| formula | space group | case | functional | remark | result | expt. |
|---|---|---|---|---|---|---|
| hexagonal B3InO6(21-31) | P63mc | - | r²SCAN | may be polar | surface energy 0.78 J/m2 | - |
| tetragonal Hf5RhSb2 | I4/mcm | - | LDA | - | density 13.05 g/cm³; energy above competing phases 45 meV/atom; states at Fermi level 1.09 per eV per atom | - |
| monoclinic IrNi3Sb8 | P2/m | - | r²SCAN | - | bulk modulus 102 GPa | - |
| Zr2H3 | P42/mcm | - | r²SCAN | - | volume 10.9 Å³/atom | - |
| BiScSe3 | P21/m | neutral Bi vacancy, Bi-rich | r²SCAN | - | defect formation energy 2.42 eV | - |
| trigonal La8O48Sb8SiTi7 | P312 | - | HSE06 | - | energy of formation -2.68 eV/atom | - |
| orthorhombic Hg3Rb2Se4 | Ibam | - | r2SCAN+rVV10 | - | bulk modulus 26 GPa | - |
| rhombohedral K3Rb3Se13Sn3Zn4 | R3m | - | derived from HSE06, and from the study of doping limits (r2SCAN+rVV10, against HSE06's band edges) | - | span between the two doping limits 1.50 eV | - |
| monoclinic NiSc3Si3 | C2/m | - | r2SCAN+rVV10 | - | volume 16.6 Å³/atom | - |
| trigonal NTaTi | P3m1 | - | r²SCAN | - | elongation of the equilibrium shape 1.12; flatness of the equilibrium shape 1; share of the equilibrium shape on its main form of face 77 %; mean surface energy of the equilibrium shape 2.40 J/m²; formation energy of a 5 nm particle -1.006 eV per atom; sphericity of the equilibrium shape 0.88 | - |
| monoclinic ordered AgGaSe1.5S0.5(1 1 0) | C2 | - | r2SCAN+rVV10 | - | surface energy 0.52 J/m2 | - |
| triclinic ordered Hf1.875Zr0.125CN(0 0 1) | P1 | - | r²SCAN | - | surface energy 2.50 J/m2 | - |
| NbSeOF7 | Pnma | (201) surface | r2SCAN+rVV10 | - | surface energy 0.17 J/m2 | - |
| tetragonal Cu2GeMgSe4 | I-42m | V_Se× defect | r²SCAN | - | change of the net moment by a vacancy 0.00 μB | - |
| rhombohedral Al7Ca3Cu2 | R-3m | - | r²SCAN | - | density 3.17 g/cm³; energy above competing phases 3 meV/atom; cohesive energy 3.62 eV/atom; states at Fermi level 0.36 per eV per atom | - |
| rhombohedral CuP2SbTe6 | R-3 | - | r2SCAN+rVV10 | - | density 5.58 g/cm³; energy above competing phases 138 meV/atom; cohesive energy 2.85 eV/atom | - |
| Sr3HgO | Pm-3m | (211) surface | r2SCAN+rVV10 | - | work function 2.63 eV | - |
| cubic MgPd2Sb | Fm-3m | - | r2SCAN+rVV10 | - | shear modulus 32 GPa; Young's modulus 89 GPa | - |
| rock-salt lead selenide | Fm-3m | - | HSE06 | - | calculated least direct gap 0.73 eV | smallest direct gap = 0.29 eV (rocksalt, 300 K) |
| monoclinic RhSi2Sr(1 0 2) | P21/m | - | r²SCAN | - | work function 3.36 eV | - |
| trigonal ordered Mg0.125Cd0.875O | P3m1 | V_Cd defect | the study of a defect (r2SCAN, against HSE06's band edges) | - | defect's formation energy in mid-gap, under the growth that favours it 4.19 eV | - |
| monoclinic zirconium dioxide | - | Cu_i defect | r²SCAN | may include the filling of a band | binding energy of one added Cu atom -4.17 eV | - |
| In3AsSe6 | P-1 | - | r²SCAN | - | volume 28.3 Å³/atom | - |
| ScIn3N4 | Cm | - | HSE06 | - | calculated band gap 1.73 eV | - |